Calculated properties

Compound & Space group & System & Method & Remark & Result \\
\hline
Fe₂Sr₂OS₂Cl₂ & I4/mmm, no. 139 & under uniaxial strain of +1% in the [001] direction & PBEsol & - & density of states N(E) averaged over approximately EF ± 0.2 eV 0.410 states/eV per atom; spin polarization around the Fermi energy -66.77 %; maximum spin magnetic moment on a single atom 3.350 Bohr magnetons; strain-induced change in total energy 0.449 meV per atom; uniaxial stress (tension positive) 0.835 GPa \\
Mo₂SnS₅Se & Cm, no. 8 & (001) in-plane biaxial strain of -1% & r²SCAN+rVV10 & - & strain-induced change in total energy 1.349 meV per atom; average in-plane stress (tensile positive) -1.060 GPa \\
CuTiZr₂ & P4/mmm, no. 123 & (100) in-plane biaxial strain of +3% & SCAN & - & density of states N(E) averaged over approximately EF ± 0.2 eV 0.786 states/eV per atom; Fermi velocity averaged over the Fermi surface 2.780 10⁵ m/s \\
tetrarooseveltite (BiAsO₄) & - & - & PBEsol & without LO-TO splitting & highest-frequency Γ mode without LO–TO splitting 779 cm^-1 \\
Al₂ZnHf & Cmmm, no. 65 & - & PBEsol & - & mean atomic volume 16 A^3/atom \\
AgPt₅Si & P4/mmm, no. 123 & - & HISS & - & computed band gap Eg 0.0 eV \\
Mg₂Ca₂AsTe₂Cl & Imm2, no. 44 & - & HSE03 & - & computed smallest direct gap 1.916 eV \\
Al₂Ru₄WTi & P4/mmm, no. 123 & - & optB88-vdW & - & mean atomic volume 14 A^3/atom \\
InGa6P7 & R3m & at 4 GPa & r²SCAN & - & lowest Γ-point phonon frequency excluding acoustic modes (imaginary reported as negative) 41.04 cm^-1; average high-frequency dielectric constant 9.250; long-wavelength refractive index n∞ averaged over polarisation directions 3.041 \\
Ga₈P₇As & F4̄3m, no. 216 & - & r²SCAN & - & E_form -0.5 eV atom⁻¹ \\
zinc blende GaAs & F4̄3m, no. 216 & under uniaxial strain of +1.2% in the [111] direction & GFN1-xTB (tight binding) & - & lowest Γ-point phonon frequency excluding acoustic modes (imaginary reported as negative) 206.2 cm^-1 \\
C₂Cl₄S₂ & P2₁/c, no. 14 & - & optB88-vdW & - & mean atomic volume 22 A^3/atom \\